DFT results

clean monoclinic HfO₂(1̄11) surface, one impact of a neutral 25 eV N atom, 0 K slab, normal-incidence trajectory whose line lies 0.80 Å from O 1.2 Å under the top and 1.59 Å from Hf 1.2 Å under the top
functional: r2SCAN molecular dynamics
remark: not checked against measurements; one trajectory, not a mean
relaxed N depth below the highest host atom (negative above), for the N that stays: 0.2 Å
count of broken slab bonds among the remaining atoms after relaxation: 1
number of new bonds in the slab between the atoms that remain, after relaxing: 0.00